Calculated properties

| Formula | Symmetry | Functional | Remark | Mean Fermi velocity [10⁵ m/s] |
|---|---|---|---|---|
| Al2 Cu1 W1 | P4/mmm, tetragonal | SG4 | doubtful | 5.866 |
| Pt3Cu | I4/mmm | DFT-LDA | doubtful | 2.579 |